With HSEsol, we obtain for CsNaTe (P4/nmm, No. 129) a calculated bandgap energy of 2.83 eV.

With r²SCAN+rVV10, we obtain for Cs2Se2 (Pbam) a density of 4.75 g/cm^3, a formation energy ΔEcp relative to the most competing phases of -47 meV/atom and a cohesive energy per atom of 2.92 eV atom⁻¹.

With r²SCAN+U, we obtain for MgNi4O8 (R-3m, No. 166) a mean atomic volume of 10.3 Å³ per atom.

Calculations on the (0 0 1) facet of Mo2Nb2Ta (Cmcm, No. 63) with r²SCAN yield a surface formation energy of 2.67 J/m^2.

With r²SCAN+rVV10, we obtain for Ag3LiPd (I4mm, No. 107) a shear modulus μ of 29 GPa and an E-modulus of 78 GPa.

With r²SCAN0, we obtain for ordered Ba0.5Sr0.5O2 (C2/m, No. 12) a calculated bandgap energy of 5.30 eV.

Calculations on BaEr8Eu7Te16 (R-3m, No. 166) with r²SCAN+rVV10 yield a mean atomic volume of 31.0 Å³ per atom.

Calculations on CaF8In2 (C2/m, No. 12) with r²SCAN+rVV10 yield a B0 of 69 GPa.

Calculations on SSc3Se2 (Immm, No. 71) with r²SCAN+rVV10 yield a magnetization M of 0.00 Bohr magnetons per atom.

With r²SCAN+U, we obtain for O12V2Y5 (P-1, No. 2) a B0 of 159 GPa.

Calculations on Ga2O7Si2 (P-1, No. 2) with r²SCAN yield a density of 4.22 g/cm^3 and a cohesive energy per atom of 5.74 eV atom⁻¹.

Calculations on the (0 0 1) facet of Al2Ca3O6 (I4/mmm, No. 139) with r²SCAN yield an ionisation energy of 4.42 eV.

Calculations on MgHgO2 (R-3m) with r²SCANh yield a magnetization M of 0.00 Bohr magnetons per atom.

Calculations on the (0001) facet of Ga3Ti2Zr3 (P63/mcm, No. 193) with RPBE yield a hydrogen adsorption energy calculated with the RPBE functional of -1.183 eV.

With HSE, we obtain for NaO6Si2Tb (P-1, No. 2) a density of 3.90 g/cm^3 and a formation energy ΔEcp relative to the most competing phases of -4 meV/atom.

Calculations on AgCu3In4Te8 (P1, No. 1) with r²SCAN+rVV10 yield a B0 of 50 GPa.

In experiments on BaO3Ti (P4mm), the electron mass is 6.5 m_e (n-type). With r²SCAN+rVV10, we obtain for tetragonal BaO3Ti an electron DOS mass of 1.27 m₀, a density of states effective mass of holes mdh of 3.18 m₀, a minimum interband spacing to the next-higher band over near-edge electron states of 0.29 eV, a m*e along the lightest axis of 0.48 m₀, a largest principal value of the conduction-band effective mass tensor of 11.43 m₀ and an absolute CBM offset between spin channels of 0.00 eV.

With r²SCAN+rVV10, we obtain for Cd16CoMg8Se32Zn7 (I-4, No. 82) a density of 5.00 g/cm^3, a formation energy ΔEcp relative to the most competing phases of 15 meV/atom and a cohesive energy per atom of 3.08 eV atom⁻¹.

With r²SCAN+U, we obtain for AsNiO3 (R-3, No. 148) a mean atomic volume of 11.4 Å³ per atom.

Calculations on Os2Th5 (C2/c, No. 15) with r²SCAN+rVV10 yield a formation energy from the elements of -0.25 eV atom⁻¹.

With r²SCAN, we obtain for the (0 1 2) facet of Li5Nb6O18 (P1, No. 1) (remark: may be polar) a surface formation energy of 0.92 J/m^2.

With r²SCAN+rVV10, we obtain for AgCdGaTe3 (C222) a B0 of 47 GPa.

Calculations on BiIn (P4/nmm, No. 129) (scheme: MBD-FI, parts: layers) with HSE06 without dispersion (on r²SCAN+rVV10's structures) yield a HSE06 exfoliation energy without dispersion correction of 19.3 meV/Å².

Calculations on Sr7Al12MoO24Se2 (Cm) with r²SCAN yield a calculated bandgap energy of 1.82 eV.

With r²SCAN, we obtain for the (1 1 0) facet of In2O7Pt2 (Fd-3m, No. 227) a surface formation energy of 2.28 J/m^2.

With r²SCAN+rVV10, we obtain for GeNaTe2 (P-1, No. 2) a B0 of 16 GPa.

Calculations on Te3Y (Cmcm, No. 63) with vdW-DF3-opt2 yield a density of 6.58 g/cm^3, a formation energy ΔEcp relative to the most competing phases of -21 meV/atom and a density of states at the Fermi level of 0.24 per eV per atom.

Calculations on CuO8RhS2 (C2/m, No. 12) with HSE yield a calculated bandgap energy of 2.09 eV.

With HSE, we obtain for BaPd(SeO3)2 (C2/c) a mean atomic volume of 17.6 Å³ per atom.

With r²SCAN, we obtain for GeTa2 (Pnma, No. 62) a shear modulus μ of 108 GPa and an E-modulus of 278 GPa.

Calculations on CdIn5O8 (F-43m, No. 216) with r²SCAN yield a magnetization M of 0.00 Bohr magnetons per atom.

Calculations on Ta3W4 (I4/mmm, No. 139) with r²SCAN yield a mean atomic volume of 16.6 Å³ per atom.